| formula | symmetry | theory | result | lab value |
|---|---|---|---|---|
| CCl6Ho | P-1 | r2SCAN+rVV10 | volume 27.0 Å³/atom | - |
| Nb3Te4V2 | C2/m | DFT (PBEsol) | shear modulus 50 GPa; Young's modulus 128 GPa | - |
| BGa2Mo | Cmmm | r2SCAN meta-GGA | volume 13.7 Å³/atom | - |
| WO3 (tungstic oxide) | P6mm | r2SCAN+U | calculated least direct gap 3.36 eV | WO3 (P21/c): smallest direct gap 3.5 eV (direct optical gap, photoelectrochemical) |